DFT results

the dissociation of Al(N(CH3)2)2Cl* into Al(N(CH3)2)2* and Cl* on Al/Rh-terminated RhAl(110) was studied in rev-vdW-DF2, where its dTS(Al-Cl), breaking bond equals 2.71 Å, its modulus of the imaginary harmonic frequency of the transition structure on a rigid slab equals 71 cm⁻¹, its Q_ads^TS (Bader, net) equals -0.19 e and its ZPE(TS) − ZPE(reactant state) equals -0.06 eV.
surface decomposition of Al(CH3)2BrCl* to Al(CH3)2Br* + Cl* on the Al termination of Al3Ta(110) was studied in rev-vdW-DF2 (remark: an earlier saddle may be higher), where its dTS(Al-Cl), breaking bond equals 3.96 Å, its modulus of the imaginary harmonic frequency of the transition structure on a rigid slab equals 22 cm⁻¹, its Q_ads^TS (Bader, net) equals -1.06 e and its ZPE(TS) − ZPE(reactant state) equals -0.02 eV.